r2SCAN gives tetragonal La2PdAu3Zn4 intermetallic (P-4m2) an unsigned quadrupole coupling constant (QCC) of Pd of 140 MHz and a highest NQR transition frequency for Pd of 42.0 MHz.

r2SCAN+rVV10 gives triclinic C22H28I2N4Ni (P-1) an unsigned quadrupole coupling constant (QCC) of I of 878 MHz and a highest NQR transition frequency for I of 260 MHz.